Simulation summary

Crystal & Space group & Functional & Remark & Energy of mixing from CdAsS2Br and CdSbS2Br in the C2/m structure [meV/atom] \\
\hline
Cd2SbAsS4Br2 & Cm & r2SCAN & doubtful: the cell and its end members may not have kept one structure & 2.910 \\